First-principles data

r2SCAN meta-GGA run on BaMg₅Cu₂(100) slab [Immm, no. 71] finished: work function Φ = 3.29 eV
r2SCAN meta-GGA run on Pd₅Se₄(110) slab [I4/m, no. 87] finished: work function Φ = 5.14 eV
DFT (PBEsol) run on Ni₂B (dinickel boride) [I4/mcm, no. 140], (312) facet, treated as non-magnetic finished: work function Φ = 5.18 eV
r2SCAN meta-GGA run on CrNi3Sb4 [P-3m1], (10-10) surface finished: work function Φ = 4.70 eV
r2SCAN meta-GGA run on Hf₃Os(013) slab [Immm, no. 71] finished: work function Φ = 3.75 eV
r²SCAN+rVV10 run on 6R-calcium digermanide(101̄7) slab [R3̄m, no. 166] finished: work function Φ = 3.89 eV
r2SCAN meta-GGA run on Co2Si [Pnma], (210) surface finished: work function Φ = 4.81 eV
r2SCAN meta-GGA run on Ca₂Rh₃Ge₅(010) slab [Ibam, no. 72] finished: work function Φ = 3.97 eV
r2SCAN meta-GGA run on Hf3IrCu2 [P-3m1], (11-20) surface finished: work function Φ = 4.10 eV
r²SCAN+rVV10 run on Bi₁₀Se₃(0001) slab [R3̄m, no. 166] finished: work function Φ = 4.16 eV
r2SCAN meta-GGA run on Fe₅Si₂B(101) slab [I4/mcm, no. 140] finished: work function Φ = 4.30 eV
r2SCAN meta-GGA run on La4Ge5Si2 [P2/m], (001) surface finished: work function Φ = 3.30 eV
r2SCAN meta-GGA run on ThMn2Si2 [I4/mmm], (112) surface finished: work function Φ = 4.07 eV
r2SCAN meta-GGA run on AgPSe(100) slab [Pnma, no. 62] finished: work function Φ = 4.55 eV
r2SCAN meta-GGA run on Hf₄C₃P(011̄8) slab [R3̄m, no. 166] finished: work function Φ = 3.65 eV
r²SCAN+rVV10 run on ScSe₃(101) slab [P2₁/m, no. 11] finished: work function Φ = 5.60 eV
r2SCAN meta-GGA run on Ti2Ga [P63/mmc], (10-12) surface finished: work function Φ = 4.15 eV
r2SCAN meta-GGA run on Nb₅Si₃ (pentaniobium trisilicide) [I4/mcm, no. 140], (321) facet finished: work function Φ = 4.11 eV
r2SCAN meta-GGA run on LaRhGe3 [I4mm], (100) surface finished: work function Φ = 3.96 eV
r2SCAN meta-GGA run on Pd₅TlAs(101) slab [P4/mmm, no. 123] finished: work function Φ = 4.40 eV
r2SCAN meta-GGA run on Zr₂TaSi₂(221) slab [P4/mbm, no. 127] finished: work function Φ = 3.95 eV
r²SCAN+rVV10 run on As3Te4 [R-3m], (0001) surface finished: work function Φ = 4.37 eV
r2SCAN meta-GGA run on Sc3InN2 [P63/mmc], (10-12) surface finished: work function Φ = 3.16 eV
r2SCAN meta-GGA run on Hf₄Co₂In₅(103̄) slab [P2/m, no. 10] finished: work function Φ = 4.38 eV